DFT results

crystal & space group & system & functional & remark & result & lab value \\
\hline
SnSrTi2O6 & P4/mmm & - & DFT-PBEsol & doubtful & average electron effective mass 0.59 m_0 & - \\
Ta5MoC3N3 & P3m1 & -1% uniaxial strain along [11-20] & DFT-PBEsol & - & volume per atom 10.5 A^3/atom & - \\
cubic Ni$_{2}$MnGa & No. 225 & - & RPBE & - & N(E) within ~0.2 eV of E$_{F}$ 0.690 states/eV per atom; Fermi-surface average of v$_{F}$ 4.296 10⁵ m/s; DOS spin polarization near E$_{F}$ -34.44 %; largest local magnetic moment (spin contribution) 3.350 Bohr magnetons & ordered moment 2.74 μB (L2_1, for Mn, extrapolated to 0 K, polarised neutron scattering) \\
rhombohedral BiFeO$_{3}$ & No. 161 & AFM, alternating (0001) planes & DFT-r2SCAN & doubtful: it includes the strain energy of another functional's geometry & total energy with respect to the ferromagnetically initialised solution -547.5 meV per Fe atom & - \\